| compound | space group | case | functional | remark | result |
|---|---|---|---|---|---|
| Li2F | No. 164 | - | AM05 | - | DOS near EF (about ±0.4 eV) 0.137 states/eV per atom |
| In2AlGaSb2As2 | Pm | 1 + 1 superlattice | PBE | doubtful: it includes the strain energy of another functional's geometry | formation energy per atom -0.21 eV atom⁻¹ |